AlZn [Fd3̄m, no. 227] by rev-vdW-DF2 -> average band velocity magnitude at E_F 13.57 10⁵ m/s
ordered Hf₀.₅Zr₀.₅N [P6̄m2, no. 187], +1% uniaxial strain along [1-100], other dimensions held by WC (remark: doubtful) -> average band velocity magnitude at E_F 4.653 10⁵ m/s
rock-salt ZrN [Fm-3m] by GGA-PBE (remark: doubtful) -> average band velocity magnitude at E_F 10.06 10⁵ m/s
Hf2SiGe [Pmmm] by LDA (remark: doubtful) -> average band velocity magnitude at E_F 4.620 10⁵ m/s
Ag₂AuCo [Pmm2, no. 25], on the lattice of IrAuAg2 by GGA-PBE (remark: doubtful) -> average band velocity magnitude at E_F 2.463 10⁵ m/s
L10 AuCu [P4/mmm], +0.5% biaxial strain in the (001) plane by GGA-PBEsol (remark: doubtful) -> average band velocity magnitude at E_F 9.375 10⁵ m/s, strain-induced change in total energy 0.585 meV per atom
LiAgPd₂ [Fm3̄m, no. 225], on the lattice of Pd2AgCu by GGA-PBE -> average band velocity magnitude at E_F 3.589 10⁵ m/s
TiS₂ [P3̄m1, no. 164], +1.5% biaxial strain in the (0001) plane by LDA -> average band velocity magnitude at E_F 3.512 10⁵ m/s, strain-induced change in total energy 4.218 meV per atom, average of the two in-plane principal stresses (tension taken as positive) 2.650 GPa
NiAg [R-3m], +1.5% uniaxial strain along [0001] by MS2 -> average band velocity magnitude at E_F 3.233 10⁵ m/s
AlInNSb [P3m1, no. 156] by GGA-PBEsol (remark: doubtful) -> average band velocity magnitude at E_F 4.355 10⁵ m/s
L12 PdFe3 [Pm-3m] by GGA-PBEsol (remark: doubtful) -> average band velocity magnitude at E_F 2.955 10⁵ m/s
CuNi [Pm3̄m, no. 221] by GGA-PBEsol -> average band velocity magnitude at E_F 2.101 10⁵ m/s, maximum atom-resolved spin moment 0.166 Bohr magnetons